{"formula": "rhombohedral TiSiC2", "sg": "R3m, No. 160", "xc": "DFT (PBE)", "mean electron mass [m_e]": 0.82}